DFT results

Calculations on Ba3Hf3As2P4 [P-1] with LDA (remark: doubtful: it includes the strain energy of another functional's geometry) yield an energy of mixing from BaHfAs2 and BaHfP2 in the R-3m structure of 1.998 meV/atom.